DFT results

1. cobalt manganese oxide CoMn5O4 (P4mm, #99): DFT (r2SCAN) density 5.87 g/cm³, energy above competing phases 125 meV/atom, cohesive energy 4.66 eV/atom, states at Fermi level 0.23 per eV per atom
2. Mg4Hf11N16 (I4/mmm): DFT (r2SCAN) density 10.57 g/cm³, energy above competing phases 24 meV/atom, cohesive energy 6.72 eV/atom, states at Fermi level 0.14 per eV per atom
3. Si2C5 (Pna2_1, #33): DFT-PBEsol density 1.74 g/cm³, energy above competing phases 1249 meV/atom
4. GaGe (Cmcm): DFT (r2SCAN) density 5.63 g/cm³, energy above competing phases 212 meV/atom, cohesive energy 3.15 eV/atom, states at Fermi level 0.35 per eV per atom
5. Sc2Hf2C3Cl2 (P-3m1, #164): DFT (r2SCAN) density 6.52 g/cm³, energy above competing phases 19 meV/atom, cohesive energy 6.61 eV/atom, states at Fermi level 0.12 per eV per atom
6. CuSbTe2 (R3m, #160): DFT (r2SCAN) density 6.27 g/cm³, cohesive energy 2.80 eV/atom
7. BiMgSeI3 (P3m1, #156): r²SCAN+rVV10 density 5.55 g/cm³, energy above competing phases 6 meV/atom, cohesive energy 2.75 eV/atom
8. gallium telluride Ga2Te5 (Pnnm, #58): r²SCAN+rVV10 density 5.60 g/cm³, energy above competing phases 9 meV/atom, cohesive energy 2.93 eV/atom [measured: Ga2Te5 (tetragonal, I4/m): density = 5.85 g/cm³]